| Compound | Space group | Case | Functional | Remark | Result |
|---|---|---|---|---|---|
| D022-TiGa3 | I4/mmm | -3% uniaxial strain along [110] | WC | - | density of states within about 0.2 eV of the Fermi energy 0.342 states/eV per atom; average Fermi velocity 5.836 10⁵ m/s |
| tetragonal Ni2Cu3 | I4/mmm, tetragonal | +2% uniaxial strain along [110] | GGA-PBE | doubtful | density of states within about 0.2 eV of the Fermi energy 0.821 states/eV per atom |
| orthorhombic IrAuGe2 | Pmn2_1, orthorhombic | - | r²SCAN | - | density of states within about 0.2 eV of the Fermi energy 0.302 states/eV per atom |
| Hf | P6/mmm | - | LDA | - | density of states within about 0.2 eV of the Fermi energy 0.835 states/eV per atom; average Fermi velocity 3.582 10⁵ m/s |
| monoclinic TiNiGeSi | Pm, monoclinic | +3% uniaxial strain along [100], other dimensions held | GGA-PBE | - | density of states within about 0.2 eV of the Fermi energy 0.630 states/eV per atom; strain energy Es 9.222 meV/atom; axial stress under uniaxial loading (tensile positive) 6.493 GPa |
| tetragonal SrCaRu2O6 | I-42m, tetragonal | - | GGA-PBEsol | - | density of states within about 0.2 eV of the Fermi energy 0.611 states/eV per atom; DOS spin polarization near EF -20.16 %; largest atomic spin magnetic moment 1.076 μ_B |
| orthorhombic AuCuSn2 | Pnnm, orthorhombic | - | WC | - | density of states within about 0.2 eV of the Fermi energy 0.323 states/eV per atom |
| cubic Ag3Bi | Pm-3m, cubic | - | rSCAN | - | density of states within about 0.2 eV of the Fermi energy 0.280 states/eV per atom; average Fermi velocity 11.35 10⁵ m/s |